Simulation summary

Task: estimate the r2SCAN molecular dynamics result for the C recoil in cubic C [Fd-3m, no. 227] ([-1 -0.32 -0.49] recoil in a 184-atom cell at 0 K, 4-fold C coordination, launched 54° from the vector to a bonded neighbour, initial line of flight passing 0.4 Å from the C atom 2.9 Å ahead).
Answer: peak displacement of the struck atom (39.1 eV recoil) 3.16 angstrom and peak displacement of the struck atom (42.8 eV recoil) 3.36 angstrom

Q: What does r2SCAN molecular dynamics give for the O recoil in Al2O3 (aluminum oxide) (α-Al2O3 structure type, 4 coordinating Al atoms, supercell of 190 atoms at 0 K, momentum imparted along [-0.2 -0.8 1 -0.17], 61° from the vector to a coordinating atom, Al atom 3.1 Å ahead lying 0.9 Å off the recoil line)?
A: The peak displacement of the struck atom (11.9 eV recoil) is 1.42 angstrom, the peak displacement of the struck atom (14.3 eV recoil) is 1.56 angstrom, the peak displacement of the struck atom (17.2 eV recoil) is 1.72 angstrom, the peak displacement of the struck atom (20.6 eV recoil) is 1.92 angstrom, the peak displacement of the struck atom (22.6 eV recoil) is 2.10 angstrom and the peak displacement of the struck atom (24.8 eV recoil) is 2.69 angstrom.

Task: estimate the r2SCAN molecular dynamics result for the C recoil in cubic SiC [F-43m, no. 216] (4 Si nearest neighbours, 184-atom supercell at 0 K, initial velocity ~3° from [111] and 68° from the vector to one of those neighbours, aimed to miss the Si atom 3.2 Å ahead by 1.6 Å).
Answer: peak displacement of the struck atom (11.9 eV recoil) 1.63 angstrom, peak displacement of the struck atom (14.3 eV recoil) 1.85 angstrom, peak displacement of the struck atom (17.2 eV recoil) 2.97 angstrom, peak displacement of the struck atom (18.8 eV recoil) 3.25 angstrom, peak displacement of the struck atom (20.6 eV recoil) 4.13 angstrom and peak displacement of the struck atom (22.6 eV recoil) 5.99 angstrom

Q: What does r2SCAN molecular dynamics give for the N recoil in Si3N4 (β-Si3N4, 182-atom supercell, T = 0 K, site not on a 3-fold axis, coordinated by 3 Si, initial velocity ≈3° from directly toward one bonded atom, 3° from the vector to a bonded atom and 90° from [0001], Si lying 1.7 Å along and 0.1 Å off the recoil line)?
A: The peak displacement of the struck atom (35.7 eV recoil) is 1.48 angstrom, the peak displacement of the struck atom (42.8 eV recoil) is 1.65 angstrom, the peak displacement of the struck atom (46.9 eV recoil) is 1.74 angstrom and the peak displacement of the struck atom (51.4 eV recoil) is 1.82 angstrom.

Task: estimate the r2SCAN molecular dynamics result for a recoiling Si atom in Si [Fd-3m] (bonded to 4 Si, 144-atom cell at 0 K, kicked along [-1 0.03 0.54], 40° from pointing at a bonded neighbour, on a line that passes 1.1 Å from the Si atom 3.7 Å ahead).
Answer: peak displacement of the struck atom (6.91 eV recoil) 1.68 angstrom, peak displacement of the struck atom (8.29 eV recoil) 2.06 angstrom, peak displacement of the struck atom (9.95 eV recoil) 2.44 angstrom, peak displacement of the struck atom (11.9 eV recoil) 2.66 angstrom, peak displacement of the struck atom (14.3 eV recoil) 2.82 angstrom and peak displacement of the struck atom (17.2 eV recoil) 2.94 angstrom

Task: estimate the r2SCAN molecular dynamics result for the O recoil in SiO2 (low-quartz structure, supercell of 180 atoms at 0 K, struck atom bound to 2 Si and launched along [1 -0.75 -0.25 0.2], 66° from the vector to one of them, O at forward distance 3.0 Å and lateral offset 1.4 Å) (remark: may be off, as a trajectory didn't conserve energy well).
Answer: peak displacement of the struck atom (15.7 eV recoil) 2.63 angstrom and peak displacement of the struck atom (17.2 eV recoil) 3.92 angstrom